{"compound": "Ag₃Sn", "space_group": "Pm-3m", "observed": "Ag3Sn (ε, Pmmn): formation enthalpy -16.7 kJ/mol (298 K, nominal composition Ag0.744Sn0.256, tin solution calorimetry)", "method": "r2SCAN", "ΔHf [eV atom⁻¹]": 0.04}
{"compound": "CsLi₃Sn₄Br₁₂", "space_group": "Im-3", "method": "r2SCAN+rVV10", "ΔHf [eV atom⁻¹]": -1.17}
{"compound": "MgPd₂Al₂", "space_group": "P4/mbm", "method": "r2SCAN", "ΔHf [eV atom⁻¹]": -0.72}
{"compound": "Ta₄Sn", "space_group": "C2/m", "method": "r2SCAN", "ΔHf [eV atom⁻¹]": 0.04}
{"compound": "Cs₂K(CO₃)₂", "space_group": "C2/m", "method": "r2SCAN", "ΔHf [eV atom⁻¹]": -1.74}
{"compound": "CaLaTiO₄", "space_group": "Aem2", "method": "r2SCAN+U", "ΔHf [eV atom⁻¹]": -3.42}
{"compound": "TiVRhIn", "space_group": "F-43m", "method": "r2SCAN", "ΔHf [eV atom⁻¹]": -0.52}
{"compound": "KCdAsF₆", "space_group": "P312", "method": "r2SCAN", "ΔHf [eV atom⁻¹]": -2.39}